DFT results

Calculations on (C5H10PN)(CH2PN) (P1) with r2SCAN+D4 yield a magnetic moment of 0.00 μ_B/atom.
Calculations on ordered Na0.25Li0.75Cl (Pm-3m, no. 221) with r2SCAN0 yield a magnetic moment of 0.00 μ_B/atom.
Calculations on Li3YNiSi2 (P4/nmm, no. 129) with GGA-PBE yield a ΔH_f of -0.48 eV atom⁻¹.
Calculations on CdI2-type VCl2 (P-3m1, no. 164) with r2SCAN+U yield an atomic volume of 22.9 Å^3/atom.
Calculations on PrLuO3 (Pnma) with GGA-PBE yield an atomic volume of 14.8 Å^3/atom.
Calculations on Cs5Pb6O9 (C2/m, no. 12) with r2SCAN meta-GGA yield a magnetic moment of 0.00 μ_B/atom.
Calculations on NaSb (P21/c) with r2SCAN meta-GGA yield a r2SCAN-calculated ε_inf of 10.50.
Calculations on SrLaTcN4 (P21/c, no. 14) with r2SCAN+rVV10 yield a ρ_calc of 5.76 g/cm³, a decomposition energy ΔE_d (compound minus competing phases) of -149 meV per atom and an atomization energy per atom of 5.69 eV atom⁻¹.